Calculated properties

Formula, Symmetry, observed, Theory, Remark, Enthalpy of formation [eV/atom]
CsBeBr3, Cmc21, -, PET-OMAD-S (machine-learned potential), -, -1.5
Nb2Mn3Ge, R-3m, -, MACE-MPA-0 (machine-learned potential), -, -0.3
SnCd2Te3, Pmn21, -, r2SCAN, -, -0.4
YZn2Si2, C2/m, -, vdW-DF3-opt2, doubtful: it includes the strain energy of another functional's geometry, -0.3
lanthanum niobate, I41/amd, -, r2SCAN, -, -3.4
CaSn2As, P4/mmm, -, PBEsol, -, -0.5
Rh2CdIn3, Fmmm, -, mBEEF, -, -0.4
ordered HfTe2.5Se0.5, Pm, -, rVV10, -, -0.6
K2Mg2PBi, P4mm, -, r2SCAN, -, -0.7
ordered Cs0.5K0.5O, C2/c, -, LDA, doubtful: it includes the strain energy of another functional's geometry, -1.3
Al5NP4, Imm2, -, r2SCAN, -, -0.8
Ba2YK5S6, C2/m, -, r2SCAN, -, -1.7
TaGa2, P4/mmm, -, TPSS, -, 0.0
ordered Cd0.5Zn0.5Sn0.5Ge0.5O2, Pm, -, r2SCAN, -, -1.3
PdPt2Sb2, R-3m, -, r2SCAN, -, -0.4
Sc2S, P4/nmm, -, HSE06, doubtful: it includes the strain energy of another functional's geometry, -1.4
Ti2NbSi2, P4/mbm, -, WC, -, -0.8
SrCdAsI, R-3m, -, LDA, doubtful: it includes the strain energy of another functional's geometry, -1.1
Zr2NbRh, P4/mmm, -, SCAN, -, -0.4
ordered Cd0.2Mg0.8S0.8Se0.2, R3m, -, PBEsol, -, -1.2
HfTiNbC3, I4mm, -, r2SCAN, -, -1.0
Mg3Hg4S5Se2, R3m, -, r2SCAN+rVV10, -, -0.8
B3N2Sb, P3m1, -, BEEF-vdW, -, 0.2
Au3Cu, P4/mmm, Au3Cu (phase not stated): formation enthalpy -16.1 kJ/mol (298 K), MACE-MPA-0 (machine-learned potential), -, 0.0
Li2ZnSnSTe3, Cm, -, PET-OMat-S (machine-learned potential), -, -0.6
NbW3Mo6, Amm2, -, optB86b-vdW, doubtful: it includes the strain energy of another functional's geometry, 0.0
Sr2CaGaN3, P4/mmm, -, rVV10, doubtful: it includes the strain energy of another functional's geometry, -0.7
Sn2Sc2Se5, P-3m1, -, r2SCAN, doubtful: it includes the strain energy of another functional's geometry, -1.2
Ru3Al2Sn, P-3m1, -, r2SCAN, -, -0.5
Pd3TeSe5, P3m1, -, HSE06+D3(BJ), -, -0.4
Zr6PtAg, Pm-3, -, TM, -, -0.3
Y2ZrN3, I4/mmm, -, PBEsol, -, -1.9